crystal; space group; case; method; remark; result
orthorhombic GeO₄Sn; Pnc2; +3% equibiaxial strain in (001), other strain components zero; rev-vdW-DF2; -; computed lowest direct band-gap energy E_dir 0.578 eV
trigonal Hg₂STe; P3m1; (0001)-plane biaxial strain: +1%; vdW-DF; -; computed VBM–CBM gap 0.00 eV
monoclinic Be₂MgO₅Zn₂; Cm; (001)-plane biaxial strain: +3%; PBE+D3(BJ); -; computed VBM–CBM gap 2.44 eV
monoclinic CdO₄Zn₃; Cm; -; DFT-PBE; -; CBM effective mass 0.08 m0
orthorhombic zinc metasilicate; Imm2; initial space group Imm2; rigid-ion Morse (force field); without LO-TO splitting; highest-frequency Γ mode without LO–TO splitting 972 cm^-1
monoclinic GeHf₂Si₃V₂; Pm; -; r²SCAN+rVV10; doubtful: it includes the strain energy of another functional's geometry; E_f -0.52 eV per atom
monoclinic Ag₈KY; C2/m; -; DFT-PBEsol; -; near-Fermi-level density of states (DOS, window half-width ≈ 0.2 eV) 0.336 states/eV per atom
monoclinic NbO₅Ta; P2/m; +2.25% [001]/[010] shear strain; PET-OMat-S (machine-learned potential); -; "strain energy 0.409 meV atom⁻¹; shear stress σs 0.932 GPa"
manganese diiodide; -; freestanding sheet, at the lattice parameters of MgI₂; DFT-PBE; without LO-TO splitting; highest-frequency Γ mode without LO–TO splitting 188 cm^-1
ZnCdIn4Se8; C2; -; HSE06@PBE; -; computed lowest direct band-gap energy E_dir 1.632 eV
beta-GaHO₂; -; (001)-plane biaxial strain: +2%; PET-OMat-S (machine-learned potential); -; "strain energy 5.809 meV atom⁻¹; mean in-plane stress σ∥ (positive = tensile) 5.355 GPa"
AlSi2TaO8; I-4m2; -; DFT-PBEsol; -; CBM effective mass 1.15 m0